Q: What does HSE12s give for the (11-20) face of PdCo2La6 (P-31m) (13.9 Å film)?
A: The density of states within about 0.2 eV of the Fermi energy is 0.870 states/eV per atom.

Task: estimate the PBEsol result for the (11-20) surface of YHfN2 (R-3m) (6.5 Å film).
Answer: density of states within about 0.2 eV of the Fermi energy 0.499 states/eV per atom

Q: What does HSE06+D3(BJ) give for a sheet of TaWO4 (Cm) (2 layers)?
A: The density of states within about 0.2 eV of the Fermi energy is 0.138 states/eV per atom.

Task: estimate the vdW-DF-C09 result for the (110) surface of Nb2MoNi (P4/mmm) (9.1 Å film) (remark: doubtful).
Answer: density of states within about 0.2 eV of the Fermi energy 0.904 states/eV per atom

Q: What does HSE12s give for Ta3Pd (Cmmm)?
A: The density of states within about 0.2 eV of the Fermi energy is 0.808 states/eV per atom and the Fermi-surface average of vF is 4.594 10⁵ m/s.

Task: estimate the HISS result for the (110) surface of NiCuAl2 (Fm-3m) (6.2 Å film).
Answer: density of states within about 0.2 eV of the Fermi energy 0.273 states/eV per atom

Task: estimate the optPBE-vdW result for the (110) face of CoIr2Ru (P4/mmm) (7.5 Å film).
Answer: density of states within about 0.2 eV of the Fermi energy 1.299 states/eV per atom, spin polarization around the Fermi energy -14.01 % and largest local spin magnetic moment μ_spin 1.364 μ_B

Task: estimate the PBEsol result for the (11-20) face of Sn2In2AuSb (R-3m) (8.1 Å film).
Answer: density of states within about 0.2 eV of the Fermi energy 0.605 states/eV per atom

Task: estimate the HSE06 result for the (100) face of SnHfSc (P4/nmm) (12.5 Å film).
Answer: density of states within about 0.2 eV of the Fermi energy 0.663 states/eV per atom

Task: estimate the r2SCAN+rVV10 result for the (11-20) surface of La3Bi2Te (P-3m1) (9.2 Å film).
Answer: density of states within about 0.2 eV of the Fermi energy 0.472 states/eV per atom

Q: What does TM give for AlCu4 (P21/m)?
A: The density of states within about 0.2 eV of the Fermi energy is 0.300 states/eV per atom.

Task: estimate the PBEsol result for the (100) surface of Hf2Zn2Ga (P4/mbm) (9.6 Å film).
Answer: density of states within about 0.2 eV of the Fermi energy 0.609 states/eV per atom

Task: estimate the PBEsol result for the (110) face of Ag2W5 (C2/m) (13.1 Å film).
Answer: density of states within about 0.2 eV of the Fermi energy 0.643 states/eV per atom

Q: What does PBEsol+SOC give for the (0001) face of CuPt2 (P63/mmc) (13.2 Å film) (remark: doubtful)?
A: The density of states within about 0.2 eV of the Fermi energy is 1.025 states/eV per atom.

Q: What does r2SCAN+D3(BJ) give for a sheet of TaZr2Se6 (R-3) (1 layer) (remark: doubtful: the average over energy may be far from the value at the Fermi level itself, and can even change the other way)?
A: The density of states within about 0.2 eV of the Fermi energy is 0.434 states/eV per atom.

Q: What does PBEsol give for Al8Si (I4/mmm) (remark: doubtful)?
A: The density of states within about 0.2 eV of the Fermi energy is 0.391 states/eV per atom.

Q: What does PBEsol give for a (001) film of Ni2Pt (about 11 Å thick, with Cu for the outermost Ni)?
A: The density of states within about 0.2 eV of the Fermi energy is 1.465 states/eV per atom, the spin polarization around the Fermi energy is -58.93 % and the largest local spin magnetic moment μ_spin is 0.749 μ_B.

Q: What does MS-PBEl give for a (110) film of AgAuCaSr (about 8 Å thick)?
A: The density of states within about 0.2 eV of the Fermi energy is 0.651 states/eV per atom.

Task: estimate the SCAN+rVV10 result for the (101) face of AuZr4Ge (P4/mcc) (8.4 Å film).
Answer: density of states within about 0.2 eV of the Fermi energy 0.955 states/eV per atom

Task: estimate the rev-vdW-DF2 result for the (110) face of MoW2Ta (F-43m) (9.0 Å film) (remark: doubtful).
Answer: density of states within about 0.2 eV of the Fermi energy 0.686 states/eV per atom

Task: estimate the r2SCAN+D3(BJ) result for the (110) face of Rh2MgSi (Fm-3m) (4.2 Å film) (remark: doubtful).
Answer: density of states within about 0.2 eV of the Fermi energy 0.446 states/eV per atom

Q: What does PBEsol give for the (110) face of ZnAu2Mn (Fm-3m) (8.9 Å film)?
A: The density of states within about 0.2 eV of the Fermi energy is 0.476 states/eV per atom and the largest local spin magnetic moment μ_spin is 4.107 μ_B.

Q: What does r²SCAN give for Ba6CaMg (I4/mmm) (remark: doubtful: it relaxed to a cell whose proportions differ from the given one's by over 8%)?
A: The density of states within about 0.2 eV of the Fermi energy is 1.489 states/eV per atom, the G_VRH is 4.92 GPa, the Young's modulus E in the Hill approximation is 12.54 GPa, the C11 is 15.89 GPa, the C12 is 3.70 GPa and the C13 is 8.43 GPa.

Q: What does PBEsol give for the (100) face of Co2RhHf3 (Cmmm) (4.5 Å film)?
A: The density of states within about 0.2 eV of the Fermi energy is 0.833 states/eV per atom.